Calculated properties

Compound, Case, Method, Remark, Forward activation energy [eV], "Back-reaction barrier, E_b,rev [eV]"
ordinary near-interface As–As bond in Al₂O₃/In₀.₅Ga₀.₅As(001) (As-terminated substrate), "1.2 Å into the In0.5Ga0.5As from interface 1, the upper As-terminated (001) face of In0.5Ga0.5As against Al2O3, total charge 0, reaction: among the atoms of As-As + HCl, a step that breaks As-As and As-H and forms As-As and As-H", HISS, one path at one site in one model; a more direct path may be much lower; not checked against measurements, 1.88, 2.71